1. (110) RuAl with 4.0 F nm⁻² on its terrace, etch step *RuF3 + *F → RuF4(g) (the Ru is an adatom, and takes F from the terrace), 1.00 nm² cell: r²SCAN+rVV10 (remark: r2SCAN+rVV10's magnetism here may be an artefact) change in zero-point energy from initial state to transition state -0.03 eV
2. bare amorphous InGaZnO4, reaction AlMe2(OiPr) → AlMe(OiPr)* + Me* (dissociative adsorption), 1.16 nm² cell: r²SCAN+rVV10 (remark: not checked against measurements; one patch of a glass that a learned potential made) binding energy of the reactant to the surface (negative if bound) -3.43 eV, E(product) − E(separated reactants) -3.20 eV, E<sub>product</sub> − E<sub>separated</sub> reactants at the lowest-energy site found -4.65 eV
3. O vacancy with 2 N in place of 2 O beside it near the interface of amorphous SiO2 on β-Ga2O3(-201), 1.0 Å into the β-Ga2O3 from interface 1: DFT-HSE06 (remark: one site in one model; this method missed its lab check) isotropic HFCC (14N) of the atom with the largest spin population, charge state +1 26.7 MHz
4. TaN in P-62m, dissolved Rh, rich limits set by the pure elements or spontaneous vacancies, ignoring other compounds: RPBE on r²SCAN geometries (remark: the same calculation in r2SCAN missed its lab check; may not be converged with the cell's size; this route is in doubt) equilibrium activation energy Q for diffusion via Ta vacancies in the Ta-rich limit, measured from its lowest-energy site 5.34 eV, activation energy for Ta-vacancy-mediated diffusion at equilibrium under N-rich conditions, referenced to the most stable site 3.38 eV
5. subsurface interstitial S under the Pd(111) surface, 1.7 S atoms/nm², most stable site up to 2.15 Å deep: rev-vdW-DF2 (remark: a host atom moved far off its site) frequency ν of the softest of the three localized S modes with the host held fixed 246 cm^-1, middle of the three vibrational frequencies of S (host atoms fixed) 284 cm^-1, wavenumber ν̃ of the highest of three localised sulfur vibrations in a static lattice 383 cm^-1
6. the reaction Al(CH3CH(CH2)CH3)2(dmap)* → Al(CH3CH(CH2)CH3)(dmap)* + CH3CH(CH2)CH3* on Al/Cu-terminated θ-CuAl2(101), dmap: 1-dimethylamino-2-propoxide: rev-vdW-DF2 (remark: this method missed its lab check) E<sub>a</sub> from the adsorbed reactant 0.87 eV, transition-state energy relative to the gas-phase reactant -0.82 eV
7. InP in F-43m, ordered alloy with B substituting for 1 of 8 In atoms, neutral In7BP8 cell of symmetry F-43m, in shear on (111) along [11-2], other stresses relaxed: RPBE (remark: not checked against measurements; earlier instabilities weren't tested; the crystal gives way abruptly) theoretical shear strength at the first true-stress peak 3.86 GPa, shear strain (engineering) at peak stress 26.2 %
8. the reaction CH3CH2I* → C2H5* + I* on Mo(110) precovered with 1.1 PhMe per nm², 1.75 nm² cell: harmonic transition-state theory on rev-vdW-DF2 (remark: this method missed its lab check on clean surfaces' barriers; further bonds break past the saddle) base-10 logarithm of the forward reaction rate constant in s⁻¹ at 200 °C 12.4, base-10 logarithm of the forward reaction rate constant in s⁻¹ at 300 °C 12.5, base-10 logarithm of the forward reaction rate constant in s⁻¹ at 400 °C 12.5, common logarithm of the rate constant of the back reaction in s⁻¹ per site, at 300 °C and unit coverages -5.4